Computed values

Al2CuAg2 in #160, palladium on the copper site, 1 in 7 | MS1 | near-Fermi-level density of states (DOS, window half-width ≈ 0.4 eV) 0.302 states/eV per atom
Ti4NbC4 in I4/m, B substituting for C, 1 in 16 | DFT (PBEsol) | near-Fermi-level density of states (DOS, window half-width ≈ 0.4 eV) 0.381 states/eV per atom
RuFe4Si7 in #38, far pair | DFT (PBEsol) | near-Fermi-level density of states (DOS, window half-width ≈ 0.4 eV) 0.624 states/eV per atom | pair association energy (negative favors association) 0.274 eV
CuSrP in #187, neutral copper on the phosphorus site, 24-atom cell | r2SCAN meta-GGA | near-Fermi-level density of states (DOS, window half-width ≈ 0.4 eV) 0.320 states/eV per atom